DFT results

bare Ru(0001) vs. methylated amorphous SiO2 standing in for SiOCH, σ(Si-CH3) = 2.8 nm⁻², σ(OH) = 1.4 nm⁻², initial uptake of bis(ethylcyclopentadienyl)ruthenium after the inhibitor acetylacetone (enol) (100 Pa; a full layer wherever it stays), 10 Pa precursor partial pressure by transition-state theory on optB88-vdW//r2SCAN+rVV10 (no better than guessing on published processes) (remark: r2SCAN+rVV10 missed its lab check on sticking probabilities; first steps on ideal surfaces, not a film's selectivity; one patch of a glass that a learned potential made; the slab may have a lower form; this approach missed its lab check on selectivity; uptake on Ru(0001) is rough; uptake on SiOCH may be too high) → log10 of the uptake rate on Ru(0001) over that on SiOCH (250 °C) 11.4, log10 of the uptake rate on Ru(0001) over that on SiOCH (350 °C) 8.7